Simulation summary

DFT-HSE06 gives near-interface Sn_Zn in an a-Al2O3/a-InGaZn4O7 stack (0.3 Å from interface 2 in a-Al2O3, coordinated by 3 O) (remark: one site in one model; this method missed its lab check) a thermodynamic transition level ε(+2/0) relative to the valence band maximum of amorphous InGaZn4O7 of 1.89 eV, a (+2/0) charge transition level below the CBM of amorphous InGaZn4O7 of 0.58 eV, a thermodynamic transition level ε(+2/0) relative to the valence band maximum of amorphous Al2O3 of 1.98 eV and a (+2/0) charge transition level below the CBM of amorphous Al2O3 of 3.46 eV. r2SCAN+rVV10 predicts that PH3/α-cristobalite SiO2(101) with 4.9 Cl nm⁻² (molecularly adsorbed at 0.61 per nm²) (remark: not checked against measurements) has an adsorption energy (negative if bound) of -0.22 eV. rev-vdW-DF2 predicts that the reaction Mo((CH3)3CN)2(N(CH3)2)2* → Mo((CH3)3CN)2(CH3NCH2)(N(CH3)2)* + H* on Mo(110) precovered with 14.3 Si per nm² (1.75 nm² cell) has a breaking C-H bond distance at the TS of 1.54 Å, an imaginary frequency of the transition state (magnitude, rigid slab) of 1322 1/cm, a net adsorbate charge at the transition state from Bader analysis of -0.91 e and a ΔE_ZPE‡ for the forward reaction of -0.21 eV. DD-PBE0 on HSE06 geometries predicts that a substitutional tin impurity at the hafnium site adjacent to a substitutional titanium impurity at the hafnium site (Sn_Hf–Ti_Hf) in monoclinic HfO2 (P21/c) (charge -1, spin 1/2, about C1 symmetry, nucleus: Ti with 7 O at 2.02 to 2.28 Å, part of the defect and with the most spin) (remark: transition-metal guests' couplings missed their lab check; much of the isotropic part may be the PAW potential's error; the orbital term is left out, and may be large) has an isotropic HFCC of titanium-47 of 42.0 MHz.